Simulation summary

At the PBE0 level, ScAgSe2 [P-3m1] (at a pressure of 1 GPa) shows a computed smallest direct gap of 2.631 eV. At the HSE level, L12 NbRu3 (-0.8% (111) biaxial strain) shows a lowest optical phonon at the zone centre (negative if imaginary) of 136.1 cm⁻¹. At the evGW0@PBEsol level, Na2PbCdCl6 [R3] (uniaxially strained by +1.5% along [1-100]) shows a computed band gap of 5.6 eV. According to HSE, B3As2Sb [P3m1] (under biaxial strain of -2.25% in the (10-10) plane, other dimensions fixed) has a computed band gap of 1.1 eV.